Calculated properties

Task: estimate the r2SCAN result for rhombohedral PdZr₃S₆ in R3̄, no. 148.
Answer: E_f -1.59 eV/atom

Q: What does r2SCAN give for HfNi4Rh in F-43m?
A: The unscreened intraband plasma energy is 3.12 eV, the lowest-energy plasmon is 9.46 eV, the localized surface plasmon resonance quality factor −ε1/ε2 at 633 nm is 0.25, the total solar absorptance of an opaque surface is 35 %, the fraction of daylight transmitted by a 10-nm-thick film is 19 % and the avg. Im ε_inter for λ from 800 to 2500 nm is 66.

Q: What does r2SCAN give for Hf2CrSi2 in C2/m?
A: The net spin moment is 0.00 μB/atom.

Task: estimate the r2SCAN result for tetragonal ScIr₂Zn in P4/mmm, no. 123.
Answer: absorptive part of the interband relative permittivity at 3 eV 19 and absorptive part of the interband relative permittivity at 5 eV 11